First-principles data

K₅Cu₃O₄ in Cmc2₁
functional: r2SCAN+U
calculated band gap: 1.94 eV

LiLa2VO6 in P-1, temperature: 300
functional: HSE06
phonon thermal conductivity in the direction of highest conductivity at 300 K from HSE06 Boltzmann transport calculations: 4.65 W m-1 K-1
mean phonon thermal conductivity κ_ph at 300 K for isotopically pure material (Boltzmann transport, HSE06): 3.59 W m-1 K-1
four-phonon scattering fraction for heat-carrying phonons at 300 K (BTE, HSE06): 6.0 %
cutoff MFP giving half of the total lattice thermal conductivity at 300 K by the BTE with the HSE06 hybrid functional: 16.7 nm
300 K lattice thermal conductivity (LTC) along a from the Peierls–Boltzmann equation using HSE06: 4.33 W m-1 K-1
HSE06 phonon thermal conductivity in the b direction at 300 K from Boltzmann transport theory: 4.36 W m-1 K-1

LiIn₂ in Immm
functional: r²SCAN
total magnetic moment per atom: 0.00 μB/atom

γ-copper(I) iodide in F4̄3m
functional: HSE06
calculated E_g^dir: 2.72 eV
experiment: band gap = 2.95 eV (298 K)

(114)-oriented Mn₃Cu₂As₃ surface in I4/mmm
functional: r²SCAN
work function Φ: 4.61 eV

RbBeP in P6₃/mmc, temperature: 300
functional: r2SCAN+rVV10
maximum directional lattice thermal conductivity at 300 K from the Boltzmann transport equation with r2SCAN: 16.79 W m-1 K-1
r2SCAN-BTE orientationally averaged lattice thermal conductivity at 300 K in the isotopically pure limit: 12.97 W m-1 K-1
four-phonon scattering fraction for heat-carrying modes at 300 K from the Boltzmann transport equation with r2SCAN: 12.0 %
κ-weighted median phonon MFP (r2SCAN, BTE, 300 K): 26.8 nm
κ_lat along the a axis at 300 K from the phonon Boltzmann equation in r2SCAN: 16.79 W m-1 K-1
lattice contribution to the thermal conductivity along b at 300 K (Boltzmann transport, r2SCAN meta-GGA): 16.79 W m-1 K-1

silver niobate in R3c
functional: G0W0 with spin-orbit coupling
calculated band gap: 3.41 eV
experiment: AgNbO3 (perovskite): band gap = 2.8 eV

CuAu-ordered GaAlN₂
functional: an optimally tuned hybrid (PBE-based)
optimally tuned short-range exact-exchange fraction: 25.7 %
spread Ω of the Wannier function used in the optimal tuning: 1.39 Å²

Na₂SrCoO₄ in I4̄2m
functional: r2SCAN+U
calculated band gap: 1.60 eV

NdCu₂BS₄ in P3₁21
functional: r²SCAN
crystal density: 4.89 g cm⁻³
energy above the convex hull of competing phases: -3 meV atom⁻¹

Ag₂ZnSiO₄ in I4̄
functional: r²SCAN
DOS effective mass of electrons m_de: 0.33 m₀
m*_DOS,h: 9.33 m₀
minimum CB to CB+1 separation ΔE_min around the CBM: 4.99 eV
lightest principal electron mass: 0.33 m₀
largest principal value of the conduction-band effective mass tensor: 0.36 m₀
abs(E_c↑ − E_c↓): 0.00 eV

Sc₁₁TiO₁₆ in I4/mmm
functional: r2SCAN, from the optical spectrum
free-carrier plasma energy: 3.25 eV

Ag2Be6GaAlO10 in P-3m1
functional: r²SCAN
calculated band gap: 1.80 eV

DyTaON2 in Pna21
functional: HSE06
remark: 4f levels left out
calculated band gap: 2.52 eV

Cd₂ZnI₆ in P3̄1m
functional: r²SCAN
total magnetic moment per atom: 0.00 μB/atom

copper(I) sulfate in Fddd
functional: r2SCAN+U
crystal density: 4.24 g cm⁻³
energy above the convex hull of competing phases: 39 meV atom⁻¹
experiment: density = 3.605 g/cm³

titanium carbide in P6₃/mmc
functional: r2SCAN, harmonic
r2SCAN frequency of the lowest optical mode at Γ (negative values denote imaginary frequencies): 94 cm^-1
r2SCAN frequency of the highest-lying Γ phonon before the LO-TO correction: 716 cm^-1
DFT (r2SCAN) frequency of the lowest-lying period-doubling lattice mode (imaginary taken as negative): 65 cm^-1
r2SCAN most negative phonon frequency (0 if no imaginary modes): 0 cm^-1
highest phonon frequency calculated with r2SCAN: 716 cm^-1
⟨ω_ph⟩ (r2SCAN): 417 cm^-1

Hg₃ZnS₄ in I4̄2m
functional: HSE06
calculated E_g^dir: 1.01 eV

AgAlSi₂As₄ in I4̄2m
functional: HSE06
calculated E_g^dir: 0.58 eV

Mg₅ZnSb₄ in Pm
functional: r²SCAN
κ_lat along the a axis at 300 K from the phonon Boltzmann equation in r2SCAN: 0.87 W m-1 K-1
lattice contribution to the thermal conductivity along b at 300 K (Boltzmann transport, r2SCAN meta-GGA): 1.23 W m-1 K-1
lattice thermal conductivity along [001] at 300 K obtained by solving the BTE with r2SCAN force constants: 0.76 W m-1 K-1
κ-weighted median phonon MFP (r2SCAN, BTE, 300 K): 6.1 nm
r2SCAN-BTE orientationally averaged lattice thermal conductivity at 300 K in the isotopically pure limit: 0.96 W m-1 K-1
four-phonon scattering fraction for heat-carrying modes at 300 K from the Boltzmann transport equation with r2SCAN: 15.1 %

Sr₂CaP₂ in Cmc2₁
functional: Boltzmann equation in r2SCAN+rVV10
wave-like tunneling fraction of the lattice thermal conductivity at 300 K from r2SCAN with van der Waals corrections: 8.00 %
κ_L,max/κ_L,min at 300 K (r2SCAN, BTE): 1.34
lattice thermal conductivity along the least conductive direction at 300 K (BTE, r2SCAN): 1.76 W m-1 K-1
mean fractional phonon linewidth ⟨Γ/ω⟩ at T = 300 K from vdW-corrected r²SCAN: 2.3 %
average κ_L at 300 K (BTE, r2SCAN): 1.97 W m-1 K-1

MgZn₂O₃ in Imm2
functional: r²SCAN
crystal density: 4.74 g cm⁻³
energy above the convex hull of competing phases: 48 meV atom⁻¹

BeW₆O₁₂ in P1
functional: HSE06
calculated E_g^dir: 2.47 eV

GdYO2Se in P3m1
functional: Meep, on r2SCAN with the gap of HSE06
wire-grid polarisation extinction ratio for 193 nm light: 38.3 dB
transmittance of the wire-grid polariser at a wavelength of 193 nm: 16 %

BiPSe₃ in R3c
functional: r2SCAN, static, by perturbation theory
static Kurtz–Perry effective NLO coefficient d_KP: 123.76 pm/V
largest zero-frequency second-harmonic coefficient d for co-polarized fields: 198.34 pm/V

delafossite CuRhO₂
functional: r2SCAN+rVV10
crystal density: 7.11 g cm⁻³
energy above the convex hull of competing phases: -25 meV atom⁻¹
cohesive energy of the solid: 4.72 eV/atom

Cr₂AlGe₃ in C2
functional: r²SCAN
enthalpy of formation: 0.07 eV/atom

Nb₃V₅O₂₀ in P4
functional: r2SCAN+U
enthalpy of formation: -2.57 eV/atom

Sc₃ZnAl₇Ge in Pmmm
functional: phonons alone in r2SCAN, at 300 K
r2SCAN electron mean free path at 300 K: 14.1 nm

Zn₂Ge₅N₈ in Pmn2₁
functional: r²SCAN
enthalpy of formation: -0.18 eV/atom

Ga₃AlO₆ in R3, temperature: 300, carriers: electrons, doping: 19
functional: AMSET in r2SCAN with spin-orbit coupling
electron mobility at 300 K (AMSET): 290 cm²/Vs
Seebeck coefficient calculated with AMSET at 300 K and an electron concentration of 10¹⁹ cm⁻³: -121 μV/K
n-type PF_max at 300 K calculated with AMSET: 4.2 μW/(cm K²)

Sn(NH₃)BrCl in P1
functional: HSE06
calculated band gap: 3.69 eV